## polar orthorhombic (Pca21) Hf0.5Zr0.5O2 with Sc on 12.5% of the cation sites and compensating vacancies on 3.12% of the O sites, (111) film at +2% biaxial strain, one quasi-random Hf14Zr14Sc4O62 cell, uniform polarization reversal with oxygen crossing the cation planes, through Pbcm
HSE06 on r2SCAN+rVV10 geometries results
remark: not checked against measurements; the polar phase is strongly distorted
switching barrier: 162.1 meV per formula unit

## oxidative addition reaction Pt(CH3)2(CO)2 + CH3OH → PtH(CH3O)(CH3)2(CO)2 in the gas phase
transition-state theory with Eckart tunneling on CCSD(T)//ωB97X-D3(BJ) results
remark: the same calculation in ωB97M-V missed its lab check on rates; may be far slower at low pressure; its basis overbinds saddles with such heavy atoms, so the barrier is probably too low
log10 of the rate constant in cm³ molecule⁻¹ s⁻¹ (100 °C, high-pressure limit): -52.1
log10 of the rate constant in cm³ molecule⁻¹ s⁻¹ (200 °C, high-pressure limit): -44.3
log10 of the rate constant in cm³ molecule⁻¹ s⁻¹ (300 °C, high-pressure limit): -39.1
log10 of the rate constant in cm³ molecule⁻¹ s⁻¹ (400 °C, high-pressure limit): -35.4

## clean In0.5Ga0.5As(110) surface, etch step COF2(g) → COF (on 1 As) + F (on 1 In) (COF2 breaking its C-F bond), 1.46 nm² cell
rev-vdW-DF2//r2SCAN+rVV10 results
remark: not checked against measurements; the alloy is an ordered stand-in; the path starts from an adduct; the saddle covers only a later part of the step; the saddle covers only part of the step
reverse barrier: 0.32 eV

## iridium (Fm-3m), complex of substitutional Si_Ir with off-centre O_Ir, 108-site supercell
r2SCAN meta-GGA results
remark: this method missed its lab check on indium's pairs in Cu and Ag; may include binding to the vacancy beside O; the interaction reaches far, so further shells and periodic images may matter
binding energy (of the most stable configuration found, positive if they attract): 1.339 eV

## bare Mo(110) surface, band of the antisymmetric C-H stretch of CH3 bonded to Mo and Si (2 modes per cell) at the reacting site before the step Cl* + SiMe3* → SiMe3Cl (earlier: SiMe3Cl dissociates at its bond to Cl), 1.1 nm² cell
rev-vdW-DF2 results
remark: such values missed their lab check in r2SCAN+rVV10
harmonic wavenumber (intensity-weighted mean): 3014 cm-1

## copper (Fm-3m), pair of substitutional Zn and Cl atoms on the Cu sublattice, 108-site supercell, 5.13 Å apart, on lattice sites 5.05 Å apart, sharing 1 host neighbour
RPBE on rescaled r2SCAN geometries results
remark: the same calculation in r2SCAN missed its lab check on indium's pairs in Cu and Ag
binding energy (positive if they attract): 0.011 eV

## amorphous In-Ga-O with In:Ga = 1:2, Ga atom (bonded to 4 O; 3.58 Å from the defect) at interstitial H (charge -1; as H on metal; nearest metals Ga at 1.7 Å, Ga at 1.9 Å, In at 3.3 Å, Ga at 3.4 Å and Ga at 3.4 Å)
r2SCAN meta-GGA results
remark: such values missed their lab check; a learned potential made the glass; usually not the lowest form at this charge
quadrupole coupling C_Q of ⁷¹Ga: 14.1 MHz
field-gradient asymmetry η: 0.42

## Mn_2 cluster on 1L-WS2, lowest form found, unreacted with the surface
rev-vdW-DF2 results
remark: the same calculation in r2SCAN+rVV10 missed its lab check; rests on an intact structure that is metastable against reacting with the surface; its magnetic state differs between methods
binding energy per atom against isolated adatoms (positive if bound): 0.33 eV
energy to detach one atom as an isolated adatom: 0.66 eV